Calculated properties

Within HSE06 on r2SCAN geometries, an O atom (bonded to 3 In and 1 Zn; 2.77 Å from the defect) at interstitial H (charge -1; as H on metal; nearest metals Zn at 1.6 Å, In at 1.9 Å, Zn at 2.2 Å, Zn at 3.1 Å and In at 3.2 Å) in non-crystalline In-Zn oxide of metal composition In:Zn = 1:5 (remark: such values missed their lab check; a learned potential made the glass; usually not the lowest form at this charge; includes a lasting rearrangement of the glass) is found to have a nuclear quadrupole coupling constant C_Q of ¹⁷O of -2.58 MHz. An O atom (bonded to 1 In, 1 Ga and 1 Zn; 3.06 Å from the defect) at an O vacancy (charge 0; the missing O was bonded to 2 In, 1 Ga and 1 Zn; nearest metals In at 1.9 Å, Ga at 2.2 Å, Zn at 2.4 Å, In at 2.8 Å and Ga at 3.5 Å) in a-InGaZnO (In:Ga:Zn = 2:3:1) was studied in r2SCAN (remark: such values missed their lab check; a learned potential made the glass), where its nuclear quadrupole coupling constant C_Q of ¹⁷O equals 4.46 MHz and its electric-field-gradient (EFG) asymmetry η equals 0.27. Within LAK on r2SCAN geometries, an O atom (bonded to 2 In and 1 Ga; 3.44 Å from the defect) at an O vacancy (charge 0; the missing O was bonded to 1 In and 2 Ga; nearest metals Ga at 1.5 Å, In at 1.9 Å, Ga at 2.4 Å, In at 3.2 Å and Ga at 3.6 Å) in non-crystalline In-Ga oxide of metal composition In:Ga = 1:2 (remark: such values missed their lab check; a learned potential made the glass) is found to have a nuclear quadrupole coupling constant C_Q of ¹⁷O of 4.77 MHz. An O atom (bonded to 2 In and 2 Zn; 2.72 Å from the defect) (the lower in coupling of 2 such) at an O vacancy holding two H (charge 0; as two H on metals; the missing O was bonded to 3 In and 1 Zn; nearest metals Zn at 2.3 Å, In at 2.3 Å, In at 2.4 Å, In at 2.5 Å and In at 3.0 Å) in a-InGaZnO (In:Ga:Zn = 1:3:6) was studied in LAK on r2SCAN geometries (remark: such values missed their lab check; a learned potential made the glass), where its nuclear quadrupole coupling constant C_Q of ¹⁷O equals -1.67 MHz. An O atom (bonded to 2 In and 2 Zn; 3.69 Å from the defect) at an O vacancy holding one H (charge +1; as H on metal; the missing O was bonded to 3 In and 1 Zn; nearest metals In at 2.1 Å, Zn at 2.4 Å, In at 2.6 Å, In at 2.7 Å and In at 3.0 Å) in amorphous In-Zn oxide (In:Zn = 2:1) was studied in HSE06 on r2SCAN geometries (remark: such values missed their lab check; a learned potential made the glass; includes a lasting rearrangement of the glass; the sign means little, as η is near 1), where its nuclear quadrupole coupling constant C_Q of ¹⁷O equals 2.99 MHz. An O atom (bonded to 2 Ga and 1 Zn; 3.52 Å from the defect) at interstitial H (charge +1; as a hydroxyl; nearest metals Ga at 2.3 Å, Ga at 2.4 Å, Ga at 2.6 Å, Zn at 2.6 Å and Zn at 3.0 Å) in non-crystalline Ga-Zn oxide of metal composition Ga:Zn = 2:1 was studied in HSE06 on r2SCAN geometries (remark: such values missed their lab check; a learned potential made the glass), where its nuclear quadrupole coupling constant C_Q of ¹⁷O equals 6.20 MHz. Within LAK on r2SCAN geometries, an O atom (bonded to 2 In and 2 Ga; 3.06 Å from the defect) at an O vacancy holding one H (charge +1; as H on metal; the missing O was bonded to 2 Ga and 1 Zn; nearest metals Ga at 1.9 Å, Ga at 1.9 Å, Zn at 2.3 Å, Zn at 3.6 Å and Zn at 3.7 Å) in a-InGaZnO (In:Ga:Zn = 1:4:1) (remark: such values missed their lab check; a learned potential made the glass) is found to have a nuclear quadrupole coupling constant C_Q of ¹⁷O of 4.69 MHz. Within r2SCAN with semicore states, an O atom (bonded to 2 Ga and 1 Zn at 1.83 to 1.92 Å) (the higher in coupling of 2 such) in a-InGaZnO (In:Ga:Zn = 1:3:2) (defect-free, quenched sample 8) (remark: such values missed their lab check; a learned potential made the glass) is found to have a nuclear quadrupole coupling constant C_Q of ¹⁷O of 5.99 MHz. Within HSE06 on r2SCAN geometries, an O atom (bonded to 2 In and 1 Zn; to 3 In and 1 Zn without the defect; 2.75 Å from the defect) at an O vacancy (charge +2; the missing O was bonded to 3 In; nearest metals In at 2.3 Å, In at 2.4 Å, In at 2.4 Å, In at 3.2 Å and In at 3.5 Å) in amorphous In-Zn oxide (In:Zn = 5:1) (remark: such values missed their lab check; a learned potential made the glass) is found to have a nuclear quadrupole coupling constant C_Q of ¹⁷O of 5.26 MHz. An O atom (bonded to 2 In and 1 Zn; to 2 In, 1 Ga and 1 Zn without the defect; 2.52 Å from the defect) at interstitial H (charge +1; as a hydroxyl; nearest metals In at 2.8 Å, Zn at 2.8 Å, In at 2.9 Å, Ga at 3.4 Å and In at 3.7 Å) in a-InGaZnO (In:Ga:Zn = 10:1:1) was studied in HSE06 on r2SCAN geometries (remark: such values missed their lab check; a learned potential made the glass; includes a lasting rearrangement of the glass), where its nuclear quadrupole coupling constant C_Q of ¹⁷O equals 3.91 MHz. Within r2SCAN with semicore states, an O atom (bonded to 2 In and 1 Ga at 1.86 to 2.18 Å) in amorphous In-Ga oxide (In:Ga = 1:1) (defect-free, quenched sample 6) (remark: such values missed their lab check; a learned potential made the glass) is found to have a nuclear quadrupole coupling constant C_Q of ¹⁷O of 5.60 MHz. Within HSE06 on r2SCAN geometries, an O atom (bonded to 1 Ga and 3 Zn; 3.37 Å from the defect) at an O vacancy (charge +2; the missing O was bonded to 1 Ga and 3 Zn; nearest metals Ga at 1.8 Å, Zn at 2.0 Å, Zn at 2.3 Å, Zn at 2.5 Å and Ga at 2.9 Å) in a-InGaZnO (In:Ga:Zn = 1:1:4) (remark: such values missed their lab check; a learned potential made the glass) is found to have a nuclear quadrupole coupling constant C_Q of ¹⁷O of -1.97 MHz. Within r2SCAN, an O atom (bonded to 3 In and 1 Zn; 3.20 Å from the defect) at an O vacancy (charge +2; the missing O was bonded to 1 In and 3 Zn; nearest metals Zn at 1.6 Å, Zn at 2.2 Å, Zn at 2.2 Å, In at 3.2 Å and In at 3.3 Å) in non-crystalline In-Zn oxide of metal composition In:Zn = 1:2 (remark: such values missed their lab check; a learned potential made the glass; includes a lasting rearrangement of the glass) is found to have a nuclear quadrupole coupling constant C_Q of ¹⁷O of 2.78 MHz and an electric-field-gradient (EFG) asymmetry η of 0.16. An O atom (bonded to 2 In and 1 Zn; 3.57 Å from the defect) at interstitial H (charge +1; as a hydroxyl; nearest metals In at 2.5 Å, Zn at 2.5 Å, Zn at 2.5 Å, Ga at 2.8 Å and Zn at 3.1 Å) in amorphous form of InGaZnO$_4$ was studied in LAK on r2SCAN geometries (remark: such values missed their lab check; a learned potential made the glass), where its nuclear quadrupole coupling constant C_Q of ¹⁷O equals 4.06 MHz. Within LAK on r2SCAN geometries, an O atom (bonded to 3 Ga; 2.78 Å from the defect) at interstitial H (charge -1; as H on metal; nearest metals Ga at 1.6 Å, Ga at 1.8 Å, Ga at 2.8 Å, Ga at 2.9 Å and Ga at 3.0 Å) in amorphous form of Ga$_2$O$_3$ (remark: such values missed their lab check; a learned potential made the glass; usually not the lowest form at this charge) is found to have a nuclear quadrupole coupling constant C_Q of ¹⁷O of 5.27 MHz. Within HSE06 on r2SCAN geometries, an O atom (neighbours Zn at 1.95 Å (which has 4 O), In at 2.11 Å (5 O), In at 2.15 Å (6 O), In at 2.20 Å (6 O); 2.27 Å from the defect) at an O vacancy with one H 3.9 Å away (charge +1; as H on metal; the missing O was bonded to 1 In and 3 Zn; the metals nearest to the vacant site are Zn at 2.0 Å, Zn at 2.1 Å, Zn at 2.4 Å, In at 2.5 Å and In at 3.0 Å) in a-InGaZnO (In:Ga:Zn = 3:1:1) (remark: such values missed their lab check; a learned potential made the glass; the sign means little, as η is near 1) is found to have a nuclear quadrupole coupling constant C_Q of ¹⁷O of 1.95 MHz and an electric-field-gradient (EFG) asymmetry η of 0.87. An O atom (bonded to 1 In and 2 Zn at 1.93 to 2.05 Å) in a-InGaZnO (In:Ga:Zn = 2:1:3) (defect-free, quenched sample 4) was studied in LAK on r2SCAN geometries (remark: such values missed their lab check; a learned potential made the glass), where its nuclear quadrupole coupling constant C_Q of ¹⁷O equals 4.78 MHz. Within r2SCAN, an O atom (bonded to 2 Ga and 1 Zn; 2.80 Å from the defect) at an O vacancy holding two H (charge +2; as one H on metal and a hydroxyl; the missing O was bonded to 1 Ga and 2 Zn; nearest metals Ga at 1.9 Å, Zn at 2.0 Å, Zn at 2.5 Å, Ga at 3.3 Å and Zn at 3.4 Å) in amorphous In-Ga-Zn oxide (In:Ga:Zn = 1:1:2) (remark: such values missed their lab check; a learned potential made the glass) is found to have a nuclear quadrupole coupling constant C_Q of ¹⁷O of 5.22 MHz and an electric-field-gradient (EFG) asymmetry η of 0.18. Within LAK on r2SCAN geometries, an O atom (neighbours Ga at 1.93 Å (which has 4 O), Ga at 1.95 Å (3 O), Zn at 2.01 Å (4 O), In at 2.55 Å (6 O); 3.16 Å from the defect) at interstitial H (charge -1; as H on metal; nearest metals Ga at 1.6 Å, Ga at 1.9 Å, Zn at 3.1 Å, In at 3.1 Å and Ga at 3.4 Å) in a-InGaZnO (In:Ga:Zn = 2:1:2) (remark: such values missed their lab check; a learned potential made the glass; usually not the lowest form at this charge; includes a lasting rearrangement of the glass) is found to have a nuclear quadrupole coupling constant C_Q of ¹⁷O of 4.57 MHz and an electric-field-gradient (EFG) asymmetry η of 0.14. An O atom (bonded to 1 In and 3 Zn at 1.94 to 2.15 Å) in non-crystalline In-Zn oxide of metal composition In:Zn = 1:3 (defect-free, quenched sample 7) was studied in LAK on r2SCAN geometries (remark: such values missed their lab check; a learned potential made the glass), where its nuclear quadrupole coupling constant C_Q of ¹⁷O equals -1.52 MHz. Within LAK on r2SCAN geometries, an O atom (bonded to 2 Ga and 2 Zn; 3.28 Å from the defect) at interstitial H (charge -1; as H on metal; nearest metals Zn at 1.7 Å, In at 1.8 Å, In at 2.6 Å, In at 3.3 Å and Ga at 3.7 Å) in a-InGaZnO (In:Ga:Zn = 3:2:1) (remark: such values missed their lab check; a learned potential made the glass; usually not the lowest form at this charge) is found to have a nuclear quadrupole coupling constant C_Q of ¹⁷O of 3.62 MHz. Within r2SCAN with semicore states, an O atom (bonded to 4 In at 2.07 to 2.28 Å) (the lower in coupling of 2 such) in amorphous In2O3 (defect-free, quenched sample 6) (remark: such values missed their lab check; a learned potential made the glass) is found to have a nuclear quadrupole coupling constant C_Q of ¹⁷O of -2.19 MHz. Within r2SCAN with semicore states, an O atom (bonded to 1 Ga and 2 Zn at 1.81 to 1.95 Å) in non-crystalline Ga-Zn oxide of metal composition Ga:Zn = 1:1 (defect-free, quenched sample 5) (remark: such values missed their lab check; a learned potential made the glass) is found to have a nuclear quadrupole coupling constant C_Q of ¹⁷O of 4.89 MHz. An O atom (bonded to 3 Ga; 3.32 Å from the defect) at an O vacancy (charge 0; the missing O was bonded to 2 Ga and 1 Zn; nearest metals Zn at 1.6 Å, Ga at 1.7 Å, Ga at 1.7 Å, Ga at 3.2 Å and Ga at 3.7 Å) in non-crystalline Ga-Zn oxide of metal composition Ga:Zn = 5:1 was studied in HSE06 on r2SCAN geometries (remark: such values missed their lab check; a learned potential made the glass), where its nuclear quadrupole coupling constant C_Q of ¹⁷O equals 5.00 MHz. Within LAK on r2SCAN geometries, an O atom (bonded to 4 In; 3.04 Å from the defect) at an O vacancy with one H 4.1 Å away (charge -1; as H on metal; the missing O was bonded to 1 In and 2 Ga; the metals nearest to the vacant site are In at 1.6 Å, In at 1.6 Å, In at 2.9 Å, In at 3.2 Å and Ga at 3.5 Å) in non-crystalline In-Ga oxide of metal composition In:Ga = 2:1 (remark: such values missed their lab check; a learned potential made the glass; metals trap two of the electrons, and in HSE06 such forms are almost never as stable as charge +1) is found to have a nuclear quadrupole coupling constant C_Q of ¹⁷O of 2.93 MHz. Within r2SCAN with semicore states, an O atom (bonded to 3 Ga at 1.85 to 1.91 Å) in non-crystalline In-Ga oxide of metal composition In:Ga = 1:5 (defect-free, quenched sample 4) (remark: such values missed their lab check; a learned potential made the glass) is found to have a nuclear quadrupole coupling constant C_Q of ¹⁷O of 5.33 MHz. An O atom (bonded to 4 In; 2.94 Å from the defect) at an O vacancy (charge 0; the missing O was bonded to 4 In; nearest metals In at 1.7 Å, In at 2.2 Å, In at 2.4 Å, In at 2.8 Å and In at 3.3 Å) in non-crystalline In-Ga oxide of metal composition In:Ga = 3:1 was studied in LAK on r2SCAN geometries (remark: such values missed their lab check; a learned potential made the glass; it may ionize in a larger cell), where its nuclear quadrupole coupling constant C_Q of ¹⁷O equals 1.96 MHz. An O atom (bonded to 2 In and 1 Zn; to 2 In and 2 Zn without the defect; 2.78 Å from the defect) at interstitial H (charge -1; as a hydroxyl; nearest metals Ga at 2.4 Å, In at 2.5 Å, Ga at 2.5 Å, Zn at 2.6 Å and Zn at 2.6 Å) in amorphous In-Ga-Zn oxide (In:Ga:Zn = 5:1:6) was studied in LAK on r2SCAN geometries (remark: such values missed their lab check; a learned potential made the glass; it may ionize in a larger cell; metals trap two of the electrons, and in HSE06 such forms are almost never as stable as charge +1; includes a lasting rearrangement of the glass), where its nuclear quadrupole coupling constant C_Q of ¹⁷O equals 4.56 MHz. An O atom (bonded to 1 In and 2 Ga; 3.14 Å from the defect) at an O vacancy (charge 0; the missing O was bonded to 1 In, 1 Ga and 1 Zn; nearest metals Ga at 1.7 Å, In at 1.8 Å, Zn at 1.9 Å, Ga at 3.7 Å and In at 4.0 Å) in a-InGaZnO (In:Ga:Zn = 1:2:1) was studied in r2SCAN (remark: such values missed their lab check; a learned potential made the glass), where its nuclear quadrupole coupling constant C_Q of ¹⁷O equals 4.83 MHz and its electric-field-gradient (EFG) asymmetry η equals 0.22. Within r2SCAN, an O atom (bonded to 1 Ga and 2 Zn; to 1 Ga and 3 Zn without the defect; 3.84 Å from the defect) at interstitial H (charge +1; as a hydroxyl; nearest metals Ga at 2.4 Å, Zn at 2.5 Å, Zn at 2.5 Å, Zn at 2.7 Å and Zn at 2.7 Å) in non-crystalline Ga-Zn oxide of metal composition Ga:Zn = 1:2 (remark: such values missed their lab check; a learned potential made the glass; includes a lasting rearrangement of the glass) is found to have a nuclear quadrupole coupling constant C_Q of ¹⁷O of 3.55 MHz and an electric-field-gradient (EFG) asymmetry η of 0.66. An O atom (bonded to 1 Ga and 3 Zn; 3.32 Å from the defect) at interstitial H (charge +1; as a hydroxyl; nearest metals Zn at 2.5 Å, Zn at 2.5 Å, Ga at 2.7 Å, Zn at 2.9 Å and Zn at 3.3 Å) in non-crystalline Ga-Zn oxide of metal composition Ga:Zn = 1:5 was studied in r2SCAN (remark: such values missed their lab check; a learned potential made the glass; the sign means little, as η is near 1), where its nuclear quadrupole coupling constant C_Q of ¹⁷O equals -2.63 MHz and its electric-field-gradient (EFG) asymmetry η equals 0.94. An O atom (of a hydroxyl; neighbours Ga at 1.89 Å (which has 5 O), In at 2.27 Å (5 O); H at 0.973 Å; 0.97 Å from the defect) at interstitial H (charge -1; as a hydroxyl; nearest metals Ga at 2.4 Å, Ga at 2.5 Å, In at 2.6 Å, In at 2.7 Å and Zn at 3.2 Å) in amorphous In-Ga-Zn oxide (In:Ga:Zn = 3:1:2) was studied in LAK on r2SCAN geometries (remark: such values missed their lab check; a learned potential made the glass; it may ionize in a larger cell; metals trap two of the electrons, and in HSE06 such forms are almost never as stable as charge +1), where its nuclear quadrupole coupling constant C_Q of ¹⁷O equals 6.77 MHz and its electric-field-gradient (EFG) asymmetry η equals 0.84.